DFT results

formula, case, functional, remark, result
the reaction RuF5* → RuF4* + F* on Al-terminated RuAl(100) precovered with 14.9 H per nm², 1.07 nm² cell, rev-vdW-DF2, "this method missed its lab check on clean surfaces' barriers; the layer rearranges into a higher form than its reference, and a lower one may exist; any barrier to entering the layer is left out", transition-state energy relative to the gas-phase reactant -8.55 eV
the reaction HCOOH* → COOH* + H* on Ir(211) precovered with 12.8 F per nm², 1.09 nm² cell, optB88-vdW//rev-vdW-DF2, "the same calculation in rev-vdW-DF2 missed its lab check on clean surfaces' barriers; the layer rearranges into a higher form than its reference, and a lower one may exist; any barrier to entering the layer is left out", transition-state energy relative to the gas-phase reactant 0.32 eV
the reaction Si2Cl6* → SiCl2SiCl3* + Cl* on Si-terminated NiSi2(111) precovered with 15.6 Si per nm², 1.15 nm² cell, RPBE//rev-vdW-DF2, -, transition-state energy relative to the gas-phase reactant 1.51 eV
SiH₃Cl(a) → SiH₃(a) + Cl(a) on Si-terminated t-MoSi₂(112) predosed to a coverage of 16.9 F atoms/nm², slab area 1.24 × 10⁻¹⁴ cm² per cell, r²SCAN+rVV10//rev-vdW-DF2, the same calculation in rev-vdW-DF2 missed its lab check on clean surfaces' barriers; the layer has a lower arrangement that the search missed; the surface itself rearranges; may include a further rebuilding of the surface, "transition-state energy relative to the gas-phase reactant 2.44 eV; transition-state destabilization relative to the clean surface, both energies referenced to the gas (positive = less stable) 2.38 eV"
Si₂Cl₆* dissociation to SiCl₂SiCl₃* and Cl* on NiSi(010) with mixed Ni/Si termination (indexed with b < a < c), -, RPBE//rev-vdW-DF2, DFT didn't follow the whole path, transition-state energy relative to the gas-phase reactant 1.36 eV
Ta(CH₃)₃Cl₂* → Ta(CH₃)₃Cl* + Cl* on the Si-terminated TaSi₂(101̄2) surface with 6.5 CH₃/nm² preadsorbed, slab area 1.53 × 10⁻¹⁴ cm² per cell, r²SCAN+rVV10//rev-vdW-DF2, "the same calculation in rev-vdW-DF2 missed its lab check on clean surfaces' barriers; the saddle has no imaginary mode on a rigid slab; the surface itself rearranges; the layer rearranges into a higher form than its reference, and a lower one may exist", transition-state energy relative to the gas-phase reactant 1.37 eV
the reaction Si3H8* → SiH3SiHSiH3* + H* on Si-terminated Mo3Si(110) precovered with 17.0 O per nm², 1.35 nm² cell, rev-vdW-DF2, "this method missed its lab check on clean surfaces' barriers; the layer has a lower arrangement that the search missed; the saddle has no imaginary mode on a rigid slab; the surface itself rearranges; counts from the reactant's rearranged layer; the top may be too high, as its layer is in a higher form than the reactant's; the search may have missed a lower arrangement of the layer; may include a further rebuilding of the surface", transition-state energy relative to the gas-phase reactant 0.86 eV
H loss from adsorbed N₂H₄ to give NH₂NH* and H* on Rh(111) after preadsorption of 1.3 C5H5 per nm², slab area 1.57 × 10⁻¹⁴ cm² per cell, r²SCAN+rVV10//rev-vdW-DF2, the same calculation in rev-vdW-DF2 missed its lab check on clean surfaces' barriers; any barrier to entering the layer is left out; the slab's lower magnetic state isn't used, transition-state energy relative to the gas-phase reactant -0.71 eV
surface reaction SiH₃Cl* → SiH₃* + Cl* on the silicon-terminated (111) face of C54-phase TiSi₂ at an initial CH₃ coverage of 10.3 per nm², slab area 1.36 × 10⁻¹⁴ cm² per cell, optB88-vdW//rev-vdW-DF2, "the same calculation in rev-vdW-DF2 missed its lab check on clean surfaces' barriers; the layer has a lower arrangement that the search missed; the surface itself rearranges; counts from the reactant's rearranged layer; the top may be too high, as its layer is in a higher form than the reactant's; may include a further rebuilding of the surface; the barrier may be too low, as DFT didn't follow the whole path", transition-state energy relative to the gas-phase reactant 2.26 eV
reaction SiH3N(CH3)2* → N(CH3)2* + SiH3* on Si-terminated MnP-type RhSi(011) (axes b < a < c) precovered with 10.1 F per nm², slab area 1.58 × 10⁻¹⁴ cm² per cell, rev-vdW-DF2, "this method missed its lab check on clean surfaces' barriers; the layer has a lower arrangement that the search missed; the barrier may be far too high, as the path may not begin at the reactant's lowest pose; the surface itself rearranges; counts from the reactant's rearranged layer; the top may be too high, as its layer is in a higher form than the reactant's; may include a further rebuilding of the surface; any barrier to entering the layer is left out; only an estimate, as no saddle converged; further bonds break past the saddle", transition-state energy relative to the gas-phase reactant -0.65 eV
"loss of one H atom from adsorbed H₂O to the Mo(110) surface, leaving OH* and H*, at a CO precoverage of 12.5 per nm²", slab area 1.12 × 10⁻¹⁴ cm² per cell, RPBE//rev-vdW-DF2, any barrier to entering the layer is left out, transition-state energy relative to the gas-phase reactant 1.43 eV
"SiH₃N(CH₃)₂(ads) → N(CH₃)₂(ads) + SiH₃(ads) on NbSi₂(101̄2) (Si termination, F precoverage 16.3 nm⁻²)", slab area 1.53 × 10⁻¹⁴ cm² per cell, rev-vdW-DF2, "this method missed its lab check on clean surfaces' barriers; the layer has a lower arrangement that the search missed; a structure isn't fully relaxed; the surface itself rearranges; the layer rearranges into a higher form than its reference, and a lower one may exist; may include a further rebuilding of the surface; the barrier may be too low, as DFT didn't follow the whole path", transition-state energy relative to the gas-phase reactant 1.82 eV
dissociation of adsorbed SiH₃CH₃ into adsorbed CH₃ and SiH₃ on the Si-terminated (112) surface of tetragonal WSi₂ carrying 18.5 W atoms per nm², slab area 1.24 × 10⁻¹⁴ cm² per cell, r²SCAN+rVV10//rev-vdW-DF2, "the same calculation in rev-vdW-DF2 missed its lab check on clean surfaces' barriers; the layer is metastable; only an estimate, as no saddle converged; further bonds break past the saddle; the top lies below the separated reactants or products", transition-state energy relative to the gas-phase reactant -3.19 eV
the reaction Co(CO)4* → Co(CO)3* + CO* on Co/Si-terminated CoSi(100) precovered with 13.7 Si per nm², 1.17 nm² cell, RPBE//rev-vdW-DF2, the saddle has no imaginary mode on a rigid slab; the surface itself rearranges, transition-state energy relative to the gas-phase reactant -0.57 eV
the reaction O2* → 2 O* on Ru(0001) precovered with 5.9 Cl per nm², 1.02 nm² cell, optB88-vdW//rev-vdW-DF2, the same calculation in rev-vdW-DF2 missed its lab check on clean surfaces' barriers; any barrier to entering the layer is left out, transition-state energy relative to the gas-phase reactant -1.86 eV
the reaction SiH3CH3* → SiH2CH3* + H* on Si-terminated CoSi2(111) precovered with 3.4 acac per nm², "1.49 nm² cell, acac: acetylacetonate", rev-vdW-DF2, this method missed its lab check on clean surfaces' barriers; the layer has a lower arrangement that the search missed, transition-state energy relative to the gas-phase reactant 0.87 eV
reaction Cu(P(CH3)3)(acac)* → Cu(P(CH3)3)* + acac* on Al-terminated θ-CuAl2(001) precovered with 8.2 O per nm², "1.83 nm² cell, acac: acetylacetonate", RPBE//rev-vdW-DF2, the layer has a lower arrangement that the search missed; the saddle has no imaginary mode on a rigid slab; the surface itself rearranges; counts from the reactant's rearranged layer; the search may have missed a lower arrangement of the layer; any barrier to entering the layer is left out; the saddle is mainly another motion than the bond's breaking, transition-state energy relative to the gas-phase reactant -1.05 eV
reaction HI* → H* + I* on Ni-terminated δ-Ni2Si(100) (axes b < a < c) precovered with 6.7 I per nm², slab area 1.05 × 10⁻¹⁴ cm² per cell, RPBE//rev-vdW-DF2, "the barrier may be too high, as the path starts above the reactants' lowest state; any barrier to entering the layer is left out; the saddle is mainly another motion than the bond's breaking", transition-state energy relative to the gas-phase reactant 0.57 eV
the reaction Pt(CH3)3(Cp)* → Pt(cyclo[CCHCHCHCH])(CH3)3* + H* on Si-terminated PtSi(011) (axes b < a < c) precovered with 17.7 Pt per nm², 1.58 nm² cell, RPBE//rev-vdW-DF2, the surface itself rearranges, transition-state energy relative to the gas-phase reactant 0.88 eV
reaction Si2H6* → 2 SiH3* on Ru/Si-terminated CsCl-type RuSi(110) precovered with 7.2 Cl per nm², slab area 0.97 × 10⁻¹⁴ cm² per cell, optB88-vdW//rev-vdW-DF2, "the same calculation in rev-vdW-DF2 missed its lab check on clean surfaces' barriers; the surface itself rearranges; the layer rearranges into a higher form than its reference, and a lower one may exist; any barrier to entering the layer is left out", transition-state energy relative to the gas-phase reactant -0.99 eV
the reaction Ni(tmeda)Cl2* → Ni(tmeda)Cl* + Cl* on Al/Ni-terminated NiAl(110) precovered with 5.5 C2H5 per nm², "1.64 nm² cell, tmeda: tetramethylethylenediamine", RPBE//rev-vdW-DF2, "the layer has a lower arrangement that the search missed; the saddle has no imaginary mode on a rigid slab; the layer rearranges into a higher form than its reference, and a lower one may exist; the search may have missed a lower arrangement of the layer; any barrier to entering the layer is left out; may be bound too weakly, as this method favours another spin", transition-state energy relative to the gas-phase reactant 1.65 eV